First-principles data

formula & space group & case & theory & remark & result \\
\hline
Pt$_{2}$S$_{3}$Se$_{5}$V$_{2}$ & P1 & Sb substitutional on vanadium (Sb$_{\mathrm{V}}$) (next to 3 S and 3 Se), 1 of 4 replaced & r2SCAN+rVV10 & - & total magnetic moment per cell 3.989 μ_B; largest on-site spin moment 1.658 μ_B \\
HfAs & R3m & neutral Hf vacancy (site 1 of 2), 28-atom cell, Hf-rich & MACE-MPA-0 (machine-learned potential) & - & ΔE$_{f}$ 2.05 eV \\
CdSnO$_{3}$ (cadmium metastannate) & Pnma & (100) surface, 8.4 Å thick film & MACE-MPA-0+D3(BJ) (machine-learned potential) & - & E$_{surf}$ 1.48 J/m^2 \\
Mo$_{2}$Se$_{8}$TaW & Cm & Sb substitutional on Mo (Sb$_{\mathrm{Mo}}$) (site 1 of 2), 1 of 4 replaced & HSE06+D3(BJ) & doubtful: the cells may differ in a second way, such as a distortion that only some of them made, so their differences needn't come from the stated change & energy of substitution 4.81 eV \\
Al$_{2}$As$_{3}$In & Pmn2$_{1}$ & (100) surface, 8.2 Å thick film & DFT-LDA & doubtful: it includes the strain energy of another functional's geometry & E$_{surf}$ 0.77 J/m^2 \\
Cl$_{6}$Cu$_{2}$Sn & R$\bar{3}$ & sheet, 2 layers thick & r2SCAN+rVV10 & - & directionally averaged hole effective mass (harmonic mean) 2.155 m0 \\
monoclinic indium vanadate & C2/m & Al substitutional on In (Al$_{\mathrm{In}}$) (site 1 of 2), 1 of 4 replaced & r2SCAN meta-GGA & - & energy of substitution -2.85 eV \\
Co$_{4}$Pt$_{5}$Zn & P4/mmm & (110) surface, 5.7 Å thick film & DFT (PBEsol) & - & E$_{surf}$ 2.44 J/m^2 \\
Al$_{3}$As$_{2}$B$_{3}$P$_{4}$ & Cm & Cd substitutional on Al (Cd$_{\mathrm{Al}}$) (site 1 of 3), 1 of 6 replaced & r2SCAN+rVV10 & - & energy of substitution 1.61 eV \\
As$_{2}$GaIn$_{5}$P$_{4}$ & P$\bar{4}$m2 & - & mTASK & - & calculated maximum gap around the Fermi energy 1.382 eV; calculated gap between the highest occupied and lowest unoccupied levels 1.382 eV \\
Al$_{4}$Mo & I4/m & (100) surface, 13.1 Å thick film & r2SCAN meta-GGA & - & mean nearest-neighbor separation 2.658 Å; distance between the top and bottom atomic planes of the slab 12.51 Å; smallest interatomic separation 2.615 Å \\
BaCa$_{3}$Se$_{4}$ & P4/mmm & neutral Ca vacancy (V$_{\mathrm{Ca}}$) (site 2 of 2), 32-atom supercell, elemental reference states & MACE-MPA-0 (machine-learned potential) & - & ΔE$_{f}$ 4.27 eV \\
BiIrTh & F$\bar{4}$3m & (110) surface, 4.8 Å thick film & r2SCAN meta-GGA & doubtful & smallest interatomic separation 2.560 Å \\
Hf2ZrPd4Si4 & C2/m & neutral Hf-on-Pd antisite, 33-atom cell, from the pure elements & OFR2 & doubtful: it includes the strain energy of another functional's geometry & ΔE$_{f}$ 2.06 eV \\
Ag$_{6}$GaSn & P4/mmm & Pb substitutional on Ag (Pb$_{\mathrm{Ag}}$) (next to 8 Ag and 4 Ga), 1 of 24 replaced & HSE06 hybrid DFT & doubtful & N(E) within ~0.4 eV of E$_{F}$ 0.264 states/eV per atom \\
GaHf$_{4}$N$_{2}$Sn & P$\bar{6}$m2 & Ta substitutional on Hf (Ta$_{\mathrm{Hf}}$) (site 2 of 2), 1 of 16 replaced & rev-vdW-DF2 & doubtful: it includes the strain energy of another functional's geometry & energy of substitution 1.14 eV \\
AlIn2GaP3Sb & Pm & - & r2SCAN+rVV10+SOC & - & volume 24.8 Å³/atom \\
MnO$_{6}$Pd$_{2}$ & P$\bar{3}$1m & - & PBEsol+DMFT & - & maximum PM-phase persistent d-shell moment 2.943 μ_B; largest unscreened (instantaneous) d-shell local moment 3.141 μ_B \\
Ge$_{2}$IrNi$_{3}$ & Pmc2$_{1}$ & Si substitutional on Ge (Si$_{\mathrm{Ge}}$) (next to 4 Ir and 5 Ni), 1 of 8 replaced & r2SCAN meta-GGA & - & N(E) within ~0.4 eV of E$_{F}$ 0.370 states/eV per atom \\
MgS$_{2}$Sc & R$\bar{3}$m & (11$\bar{2}$0) surface, 7.2 Å thick film & r2SCAN+rVV10 & - & calculated E$_{gap}$ 0.00 eV \\
HfPt2Cu & I4/mmm & (100) surface, 7.9 Å film & MS-B86bl & doubtful: it includes the strain energy of another functional's geometry & E$_{surf}$ 2.41 J/m^2 \\
Sr2AgO2Br (11-20) & R-3m, no. 166 & 6.0 Å thick layer & HSE06 hybrid DFT & - & mean nearest-neighbor separation 2.298 Å; distance between the top and bottom atomic planes of the slab 4.495 Å; smallest interatomic separation 2.025 Å \\
AlMn$_{2}$Si & - & (100) film, ~8 Å thick, indexed on the ordered crystal's axes & r2SCAN meta-GGA & - & N(E) within ~0.2 eV of E$_{F}$ 0.334 states/eV per atom; degree of spin polarisation around E$_{F}$ -50.68 %; largest on-site spin moment 3.468 μ_B \\
TiMoGe4 & F222 & - & PET-MAD-S 1.6 (machine-learned potential) & - & E$_{f}$ -0.24 eV/atom \\
BPt$_{2}$Rh$_{4}$Sc$_{2}$ & I4/mmm & neutral Rh antisite on the Pt site (Rh$_{\mathrm{Pt}}$), 36-atom supercell & r2SCAN meta-GGA & - & mean outward NN displacement Δr around the defect -0.035 Å; max. displacement of host atoms 0.035 Å \\
AsSb$_{2}$Sc$_{4}$Te & P2/m & Ti substitutional on Sc (Ti$_{\mathrm{Sc}}$) (next to 2 As, 3 Sb and 1 Te), 1 of 16 replaced & SOGGA & doubtful: it includes the strain energy of another functional's geometry & energy of substitution 1.48 eV \\
Au$_{4}$Cu & I4/mmm & (101) surface, 5.7 Å thick film & DFT (PBEsol) & - & N(E) within ~0.2 eV of E$_{F}$ 0.302 states/eV per atom \\
zinc-blende cadmium telluride & - & Pb substitutional on Cd (Pb$_{\mathrm{Cd}}$), 1 of 16 replaced & DFT (PBEsol) & - & energy of substitution 0.83 eV \\
La$_{2}$PPd$_{6}$ & R$\bar{3}$m & (0001) surface, 17.0 Å thick film & r2SCAN+SOC & - & N(E) within ~0.2 eV of E$_{F}$ 0.454 states/eV per atom \\
Mn$_{2}$Pt$_{5}$Zn & Pbam & - & PBEsol+DMFT & - & maximum PM-phase persistent d-shell moment 3.899 μ_B; largest unscreened (instantaneous) d-shell local moment 4.008 μ_B \\
trirutile O$_{6}$V$_{2}$W & - & Cl substitutional on O (Cl$_{\mathrm{O}}$) (site 1 of 2), 1 of 24 replaced & DFT (PBEsol) & - & N(E) within ~0.4 eV of E$_{F}$ 0.503 states/eV per atom; degree of spin polarisation around E$_{F}$ 46.86 %; total magnetic moment per cell 10.38 μ_B; largest on-site spin moment 1.289 μ_B \\
CuP4 & P21/c & (010) surface, 9.7 Å film & HISS & - & calculated E$_{gap}$ 0.00 eV \\